Computed values

hcp cobalt / DFT (PBEsol) / length of lattice vector a 2.456 angstrom / unit-cell edge length c 3.968 angstrom; vs measured: a = 2.51 Å (hexagonal)
PtNi3Si5 (P3m1), substitutional cobalt impurity at the nickel site (CoNi) (next to 1 Pt and 7 Si), substituted fraction x = 1/12 / PET-OMat-S (machine-learned potential) / ΔE_sub -0.10 eV
A15 V3Sn, substitutional molybdenum impurity at the vanadium site (Mo_V), substituted fraction x = 1/24 / HSE06 hybrid DFT / N(E) within ~0.4 eV of EF 0.826 states/eV per atom
lanthanum orthoantimonate (LaSbO4) (C2/c), substitutional barium impurity at the lanthanum site (BaLa), substituted fraction x = 1/8 / HSE06 hybrid DFT / calculated largest spacing between adjacent energy levels near the Fermi level 3.124 eV / calculated occupied-unoccupied gap 0.600 eV / total magnetization of the cell 1 μB / highest spin moment of any atom 0.388 μB
Cu4GaP10 (R3m), neutral interstitial copper (Cu_i), 30-atom supercell, elemental reference states / DFT-LDA (remark: doubtful: it includes the strain energy of another functional's geometry) / formation energy E_f -0.08 eV
Y2Pt3PdGa4 (P-4m2), neutral platinum vacancy defect (VPt) (4-fold site), cell size N_atoms = 30 / DFT (PBEsol) / N(E) within ~0.4 eV of EF 0.546 states/eV per atom
barium cobalt tantalate (Ba3CoTa2O9) (P-3m1), substitutional tin impurity at the tantalum site (SnTa), substituted fraction x = 1/4 / HSE06 hybrid DFT / calculated occupied-unoccupied gap 1.716 eV / total magnetization of the cell 7 μB / highest spin moment of any atom 3.146 μB
BaCuN (P-1), neutral H interstitial, 36-atom cell, from the pure elements / HSE06 hybrid DFT / formation energy E_f 0.11 eV
ordered ZnSe0.375Te0.625 (P3m1), substitutional chlorine impurity at the tellurium site (ClTe) (site 5 of 5), substituted fraction x = 1/15 / DFT-LDA / calculated occupied-unoccupied gap 0.000 eV
NbW4Mo (C2/m), substitutional tantalum impurity at the tungsten site (TaW) (next to 2 Mo, 1 Nb and 5 W), substituted fraction x = 1/24 / r²SCAN+D3(BJ)-ATM / ΔE_sub -0.27 eV
TaMo2Si4 (Amm2) / MACE-MPA-0 (machine-learned potential) / transverse elastic wave velocity in the polycrystal 4.360 km/s / elastic Debye temperature θD 595.8 K
Nb3CN2 (P21) / r2SCAN meta-GGA / length of lattice vector a 3.014 angstrom / cell length b 5.504 angstrom / unit-cell edge length c 7.967 angstrom